r2SCAN+rVV10 run on pristine (0001) facet of α-phase Al2O3, Cl atom (bonded to Sn; one of 2 alike) of intact adsorbed SnCl4, 0.73 nm⁻² coverage (remark: partly dissociated, with a bond stretched by over 18%; at best metastable, as a reacted form is lower) finished: bond length Cl-Sn = 2.38 Å, height above the adsorbate-free surface's top heavy atom = 2.7 Å